Computed values

Within HISS, the vacancy–vacancy complex (Vac_O–Vac_O) in ZrHfO4 [#7] (first O site with 2 Hf and 1 Zr neighbours (average 2.11 Å), second O site with 2 Hf and 2 Zr neighbours (average 2.19 Å), total moment 0 μB in the -2 charge state and 1 μB in the -3 state) (remark: one charge is never the lowest (negative U); such values missed their lab check) is found to have a relaxation energy (charge -2, from the geometry of charge -3) of 0.90 eV, a Huang Rhys factor (charge -2, from the geometry of charge -3) of 24, an effective phonon energy (charge -2, along the -2/-3 configuration coordinate) of 30 meV, a relaxation energy (charge -3, from the geometry of charge -2) of 0.73 eV, a Huang Rhys factor (charge -3, from the geometry of charge -2) of 18 and an effective phonon energy (charge -3, along the -2/-3 configuration coordinate) of 30 meV.
Within DFT (r2SCAN), interstitial W in α-Al2O3 [R-3c] (net spin 0 μB at charge +6 and 1 μB at charge +5, in a metastable form at charge +5) (remark: the same atoms are lower as another defect; one charge is never the lowest (negative U); an unsure charge correction; one charge would lose its carrier to a band; such values missed their lab check) is found to have a relaxation energy (charge +6, from the geometry of charge +5) of 1.06 eV, a Huang Rhys factor (charge +6, from the geometry of charge +5) of 13, an effective phonon energy (charge +6, along the +6/+5 configuration coordinate) of 70 meV, a relaxation energy (charge +5, from the geometry of charge +6) of 1.12 eV, a Huang Rhys factor (charge +5, from the geometry of charge +6) of 14 and an effective phonon energy (charge +5, along the +6/+5 configuration coordinate) of 71 meV.
S on Si's site next to Te on Si's site in diamond cubic Si [Fd-3m] (net spin 0 μB at charge +2 and 1 μB at charge +1) was studied in hybrid DFT (HSE06) (remark: such values missed their lab check), where its relaxation energy (charge +2, from the geometry of charge +1) equals 0.03 eV, its Huang Rhys factor (charge +2, from the geometry of charge +1) equals 0.88, its effective phonon energy (charge +2, along the +2/+1 configuration coordinate) equals 29 meV, its relaxation energy (charge +1, from the geometry of charge +2) equals 0.02 eV, its Huang Rhys factor (charge +1, from the geometry of charge +2) equals 0.83 and its effective phonon energy (charge +1, along the +2/+1 configuration coordinate) equals 28 meV.